Formula, Symmetry, System, Theory, E_form [eV]
PtPd8, "I4/mmm, #139", "neutral interstitial O (O_i), Pd-rich limit, 27-atom supercell", MACE-MPA-0 (machine-learned potential), 1.18